{"formula": "GaN (gallium nitride)", "case": "Hg on the Ga site, charge -1, atom: Ga with 4 N at 1.89 to 1.96 Å, 3.2 Å from the defect", "xc": "r²SCAN ΔSCF", "remark": "such values missed their lab check, which had only other elements", "change in gallium 2p binding energy from its perfect-crystal value [eV]": -0.52, "initial-state contribution to the Ga 2p core-level shift relative to the perfect crystal [eV]": -0.50, "final-state contribution to the Ga 2p core-level shift relative to the perfect crystal [eV]": -0.02}
{"formula": "pristine Rh(111) slab", "case": "band of the rock of CH3 bonded to Al and Rh (the higher in wavenumber of 2 such; one mode per cell) at the reacting site before the step Cl* + AlMe2* → AlMe2Cl (earlier: AlMe2Cl monomer dissociates at its bond to Cl), supercell cross-section 1.0 nm²", "xc": "GGA-PBEsol", "remark": "such values missed their lab check in r2SCAN+rVV10", "harmonic frequency ω [cm⁻¹]": 695}